optB88-vdW//rev-vdW-DF2 predicts that the loss of one H atom from adsorbed CH2C(O)CHCC(C)CC to the Ru(10-11) surface, leaving CHC(O)CHCC(C)CC* and H* (remark: not checked against measurements) has a reaction energy (each species adsorbed separately) of -0.01 eV.
r²SCAN+rVV10 predicts that the reaction C6H9* + H2 → hexyne + H* at a full inhibitor layer of 3-hexyne (bound by hexyne → C6H9* + ½ H2; 3.3 per nm²) on Mo(110) (clean surface) (1.54 nm² periodic slab model) (remark: this method missed its lab check on layers' densities and losses; the reference surface relaxed to a lower form) has a reaction energy (from the separated reactants to the adsorbed products) of -1.22 eV, a reaction energy (from the separated reactants to the separated products) of 1.80 eV and a desorption energy of the gaseous product of 3.02 eV.